Crystal  Space group  System  Functional  Remark  Surface energy [J/m2]  lab value
tetragonal MgH2(100) surface  -  slab thickness = 11.2 Å  SevenNet-l3i5 (machine-learned potential)  -  0.51  -
MnP-type NiGe(010) surface  -  slab thickness = 7.0 Å  revPBE  doubtful: it includes the strain energy of another functional's geometry  1.29  -
Si2CGe(11-20) surface  P3m1  slab thickness = 8.5 Å  PET-OMAD-S (machine-learned potential)  -  0.46  -
TiTaRu2  P4/mmm  (110) surface, 4.3 Å film  AM05  doubtful: it includes the strain energy of another functional's geometry  2.61  -
FeW3(110) surface  Fm-3m  slab thickness = 6.5 Å  MACE-MPA-0 (machine-learned potential)  -  2.83  -
NiCu2(110) surface  Immm  slab thickness = 10.2 Å  WC  -  2.21  -
C40 TaSi2  P6222  (0001) surface, 13.2 Å film  DFT (LDA)  doubtful: it includes the strain energy of another functional's geometry  2.83  -
Cr2SbTe  P-6m2  (11-20) surface, 8.0 Å film  DFT-PBEsol  -  0.96  -
ordered Hf0.5Zr0.5N(001) surface  I41/amd  slab thickness = 4.6 Å  rev-vdW-DF2  -  1.88  -
MoSiC2(11-20) surface  P63mc  slab thickness = 7.7 Å  DFT-PBEsol  doubtful: it includes the strain energy of another functional's geometry  2.21  -
alpha-cristobalite GeO2(001) surface  -  slab thickness = 7.2 Å  DFT-PBE  doubtful: it includes the strain energy of another functional's geometry  1.36  -
Hf2WTiC4(010) surface  C2/m  slab thickness = 7.9 Å  DFT-PBEsol  doubtful: it includes the strain energy of another functional's geometry  3.50  -
Y2O3  R-3c  (0001) surface, 10.1 Å film  DFT (LDA)  doubtful: it includes the strain energy of another functional's geometry  1.68  Y2O3 (cubic, Ia-3): mean surface energy = 1.66 J/m² (surface enthalpy)
AlGaO3(0001) surface  R-3  slab thickness = 17.7 Å  DFT-PBEsol  -  1.12  -
LiZn3  P63/mmc  (0001) surface, 6.6 Å film  DFT-r2SCAN  doubtful: it includes the strain energy of another functional's geometry  0.97  -
Al6SbAs5  P31m  (10-10) surface, 18.3 Å film  DFT-PBE  doubtful: it includes the strain energy of another functional's geometry  0.67  -
CaPtGa(010) surface  Pnma  slab thickness = 6.6 Å  DFT-r2SCAN  -  1.06  -
Sr4In2PN(010) surface  Amm2  slab thickness = 7.9 Å  PET-OMat-S (machine-learned potential)  -  0.49  -
BiSb  R3m  (11-20) surface, 8.9 Å film  DFT-PBE  doubtful: it includes the strain energy of another functional's geometry  0.28  -
Sc2O3  R-3c  (0001) surface, 9.4 Å film  vdW-DF2  doubtful: it includes the strain energy of another functional's geometry  1.73  -
Al2GeSiO7(010) surface  Cm  slab thickness = 3.9 Å  DFT-PBEsol  doubtful: the cell's symmetry or starting geometry may have kept it from a lower structure  2.20  -
CaFe2PAs(100) surface  I4mm  slab thickness = 5.8 Å  DFT (LDA)  doubtful: it includes the strain energy of another functional's geometry  2.00  -
W3GeSi5(100) surface  Fmm2  slab thickness = 9.1 Å  DFT-PBEsol  -  2.41  -
Ag(001) surface  Fm-3m  slab thickness = 12.2 Å  EAM (force field)  -  0.94  Ag (Fm-3m): mean surface energy = 1.14 J/m²